r2SCAN+rVV10 gives Y2PtSe4 [P21/c] a magnetic moment of 0.00 μB/atom.